{"formula": "ordered CdSe₀.₇₅Te₀.₂₅", "sg": "P3m1", "xc": "DSH", "calculated largest eigenvalue gap in the neighborhood of the Fermi level [eV]": 1.242, "calculated ε(lowest unoccupied) − ε(highest occupied) [eV]": 1.242}
{"formula": "Cu₃Pd₄Sn₂", "sg": "C2/m", "xc": "HSEsol", "calculated band gap [eV]": 0.00}
{"formula": "ordered InP₀.₂₅As₀.₂₅Sb₀.₅", "sg": "P3m1", "case": "(112̄0) surface, 11.0 Å thick film", "xc": "hybrid DFT (HSE06)", "valence band maximum below the vacuum level [eV]": 5.08}
{"formula": "Pt₃Se₇TeTi", "sg": "Cm", "xc": "rev-vdW-DF2", "remark": "doubtful: it includes the strain energy of another functional's geometry", "formation energy from the elements [eV atom⁻¹]": -0.50}
{"formula": "ordered PbCdS₁.₅Te₀.₅", "sg": "P1", "case": "neutral fluorine interstitial, 32-atom cell, μi = μi(pure element)", "xc": "vdW-DF-cx", "remark": "doubtful: it includes the strain energy of another functional's geometry", "formation energy E_f [eV]": -2.33}
{"formula": "L10 FeNi", "sg": "P4/mmm", "case": "(110) surface, 5.2 Å thick film", "xc": "DFT (r2SCAN)", "near-Fermi-level density of states (DOS, window half-width ≈ 0.2 eV) [states/eV per atom]": 0.810, "degree of spin polarisation around EF [%]": -73.91, "maximum local spin moment [Bohr magnetons]": 3.165}
{"formula": "GeMg₂PtSr", "sg": "I4mm", "xc": "DFT (PBEsol)", "bulk elastic modulus [GPa]": 61}
{"formula": "CrPd5P", "sg": "P4/mmm", "case": "neutral Cr vacancy, 28-atom cell", "xc": "hybrid DFT (HSE06)", "near-Fermi-level density of states (DOS, window half-width ≈ 0.4 eV) [states/eV per atom]": 0.305, "degree of spin polarisation around EF [%]": 27.51, "total spin magnetic moment of the cell [Bohr magnetons]": 10.36, "maximum local spin moment [Bohr magnetons]": 3.695}
{"formula": "Y3PdAg2", "sg": "P4/mmm", "xc": "mBEEF", "near-Fermi-level density of states (DOS, window half-width ≈ 0.4 eV) [states/eV per atom]": 0.673}
{"formula": "Ag2CdGeS4", "sg": "I-42m", "case": "(100) surface, 13.9 Å film", "xc": "DFT (r2SCAN)", "average distance from each atom to its closest neighbor [Å]": 2.318, "z_max − z_min of the slab's atomic positions [Å]": 14.23, "shortest interatomic distance d_min [Å]": 2.167}
{"formula": "Ca₃Ni₇Si₂", "sg": "C2/m", "case": "yttrium dopant on a calcium site (16-fold site), 1 in every 9 substituted", "xc": "DFT (r2SCAN)", "near-Fermi-level density of states (DOS, window half-width ≈ 0.4 eV) [states/eV per atom]": 0.532}
{"formula": "Al₂GeSnSr₃", "sg": "Imm2", "case": "(100) surface, 8.7 Å thick film", "xc": "DFT (r2SCAN)", "work function Φ [eV]": 3.32}
{"formula": "CaPb₂Te₃", "sg": "Immm", "case": "(010) surface, 9.6 Å thick film", "xc": "HSE12", "electron affinity χ [eV]": 3.17}
{"formula": "HfPt3S2Se6", "sg": "Cm", "case": "neutral Hf interstitial, 24-atom cell, from the pure elements", "xc": "rVV10", "remark": "doubtful: it relaxed to a cell whose proportions differ from the given one's by over 8%", "formation energy E_f [eV]": -1.29}
{"formula": "Ga₉Sc₂Ti", "sg": "P4/mmm", "case": "neutral titanium-on-gallium antisite defect (site 3 of 4), 24 atoms per supercell", "xc": "hybrid DFT (HSE06)", "near-Fermi-level density of states (DOS, window half-width ≈ 0.4 eV) [states/eV per atom]": 0.356}
{"formula": "ordered Ga₀.₅Al₀.₅Sb", "sg": "I4̄2d", "case": "titanium dopant on an aluminum site, 1 in every 10 substituted", "xc": "hybrid DFT (HSE06)", "remark": "doubtful: it includes the strain energy of another functional's geometry", "energy of substitution [eV]": 0.87}